{"compound": "α-cristobalite SiO2(101) with 4.9 single silanols per nm²", "system": "band of the symmetric Hf-N stretch of N bonded to two C and Hf (mixed with the rock of CH3 bonded to N; symmetric N-C stretch of CH3 bonded to N; one mode per cell) at the reacting site after the step Mg-O-H* + Hf(NMe2)4 → Mg-O-Hf(NMe2)3* + HNMe2 (earlier: MgCp2 binds at O-H and loses Cp as CpH, then H2O replaces the grafted group's Cp with OH, releasing CpH), 1.6 nm² cell", "method": "rev-vdW-DF2", "remark": "such values missed their lab check in r2SCAN+rVV10; the product may have lower forms", "harmonic vibrational frequency [cm^-1]": 521}